Simulation summary

rhombohedral HfSeH₂ [R3m, No. 160] | PBEsol (remark: doubtful) | static relative permittivity: 37.3
tetragonal lithium lanthanum aluminum oxide (Li₂LaAlO₄) [I4̄2m, No. 121], +2.4% biaxial strain parallel to (110), zero out-of-plane strain | r2SCAN+D3(BJ) | static relative permittivity: 15.2
tetragonal potassium strontium tin sulfide (K₂SrSnS₄) [I4̄2m, No. 121] | PBEsol | static relative permittivity: 9.8
monoclinic potassium bisulfide [P2₁/m, No. 11], (001) biaxial strain, ε = -1.2% | r2SCAN | static relative permittivity: 5.6